First-principles data

r2SCAN+rVV10 predicts that 4H-SiC(000-1):H (1 ML H on the top C layer) after substitution of 6.1 H nm⁻² by I (periodic surface cell, 0.98 nm² in area) (remark: on the hexagonally stacked one of this polytype's two terraces; this method missed its lab check on level shifts) has a vacuum level offset between the modified and unmodified surfaces (modified minus unmodified), referenced to the bulk-like region of the slab of 1.33 eV.

r2SCAN+rVV10 predicts that hydroxylated monoclinic ZrO2(001), with 7.5 bridging OH per nm², after adsorbing 3.7 HF per nm² (1.07 nm² cell) has a vacuum level offset between the modified and unmodified surfaces (modified minus unmodified), referenced to the bulk-like region of the slab of 0.30 eV.

RPBE//r2SCAN+rVV10 predicts that the (0001) surface of GaN with an F : top-Ga ratio of 3 : 4, loaded with 1.0 HF/nm² (periodic surface cell, 1.05 nm² in area) (remark: the polar slab has an unscreened field) has a vacuum level offset between the modified and unmodified surfaces (modified minus unmodified), referenced to the bulk-like region of the slab of -0.62 eV.